Computed values

CuYCaTeS2 (Cmcm, No. 63), at T = 300 K | DFT-r2SCAN | median speed of heat-carrying phonons along the highest-κ direction 1.7 km s⁻¹ | median phonon scattering time for heat-carrying modes in the direction of best heat conduction 8.4 ps
PdY2BaO5 (P4/mbm, No. 127), at T = 600 K | DFT-r2SCAN | median MFP of heat-carrying phonons 3.5 nm | median vg (heat carriers) 2.7 km s⁻¹ | median phonon scattering time for heat-carrying modes 1.6 ps
GaPt5Ti (P4/mmm, No. 123) | DFT-r2SCAN | maximum phonon energy 33 meV
delta-PbCsI3 (Pnma, No. 62) | r2SCAN+rVV10 | average on-site harmonic force constant for cesium 23 N/m | average on-site harmonic force constant for lead 54 N/m | average on-site harmonic force constant for iodine 35 N/m
SnCa2S4 (Pnma, No. 62), electrons | r2SCAN + spin-orbit coupling | S at carrier concentration 1e+18 cm⁻³ and T = 300 K -597 μV K⁻¹ | S at carrier concentration 1e+19 cm⁻³ and T = 300 K -399 μV K⁻¹ | S at carrier concentration 1e+20 cm⁻³ and T = 300 K -202 μV K⁻¹ | S at carrier concentration 1e+21 cm⁻³ and T = 300 K -48 μV K⁻¹
1T-ZrS2 (P-3m1, No. 164) | DFT-r2SCAN | Frohlich parameter (hole) 1.7 | Fröhlich coupling constant αe 1.5
Sr2Pd4Ga3Al (P-4m2) | DFT-r2SCAN | a-axis plasma energy 5.4 eV | ħω_p,c 3.8 eV
benitoite-type TiBaSi3O9 | DFT-r2SCAN (remark: signs depend on the cell's orientation) | linear electro-optic coefficient r22 -2.07 pm/V
Ca3Si2As4 (C2/c, No. 15) | DFT-r2SCAN (remark: without LO-TO splitting) | ω_max(Γ) 493 cm^-1
AgFeSe2O8 (C2/m, No. 12) | r2SCAN+U | magnetization M 0.0 μB per atom
Sr2Pt2Cu (Immm) | PBEsol + spin-orbit coupling | superconducting transition temperature for μ* = 0.10 0.00 K | superconducting transition temperature for μ* = 0.16 0.00 K
RuCaAsF (P4/nmm, No. 129) | DFT-r2SCAN | dimensionless electron–phonon coupling (EPC) strength λ 0.19 | partial λ of the lowest three phonon branches relative to λ_tot 36 % | superconducting transition temperature 0.00 K | superconducting Tc from anisotropic theory 0.00 K | phonon-enhanced Sommerfeld coefficient 2.6 mJ/(K² mol of formula units) | Fermi-level density of states g(EF) summed over spin 0.23 per eV per atom